Calculated properties

According to DFT-HSE06, the Zn_In-H complex near the amorphous Al₂O₃/bixbyite In₂O₃(001) interface (distance to interface 1: 3.9 Å, bixbyite In₂O₃ side) (remark: one site in one model; a metastable level; involves a charge at which the stack's own anions bond to each other; this method missed its lab check) has a transition level above valence band of bixbyite In2O3 (+2/+1) of 0.89 eV.